Simulation summary

With PBEsol on HSE06 geometries, we obtain for interstitial C (charge +1; spin moment 1 μB; 7.3 Å into the 4H-SiC from the interface; nearest its centre are C at 0.0 Å, C at 1.3 Å and Si at 1.8 Å) in a stack of SiO2 on 4H-SiC(11-20) (remark: atoms' shifts narrowly missed their lab check; one small model of the interface) a defect-induced C 1s core-level binding energy shift (initial-state approximation, mean of 4 atoms at 3.1 Å from the defect centre) of 0.60 eV, a defect-induced Si 2p BE shift in the initial-state approximation (one atom, 3.1 Å from the defect center) of 0.38 eV and a defect-induced Si 2p BE shift in the initial-state approximation (one atom, 3.4 Å from the defect center) of 0.43 eV.